r2SCAN meta-GGA predicts that Pr₃Cu₄Si₄ (Immm) has a bulk modulus K of 103 GPa.

PBEsol, with HSE06's band energies gives half-Heusler ScAuSn (F4̄3m) an acoustic-phonon share of the inverse hole mobility 1/μh (nearest 5%) of 25 %, a hole transport lifetime τtr of 190 fs, a μh (best axis, full matrix elements) of 720 cm² V⁻¹ s⁻¹, a p-type Seebeck coefficient magnitude predicted by that model for 10¹⁸ carriers/cm³ of 420 μV/K, a density of states effective mass m*d of holes from HSE06 bands of 0.80 m₀ and a p-type weighted mobility μp(md*/m0)^(3/2) of 520 cm² V⁻¹ s⁻¹.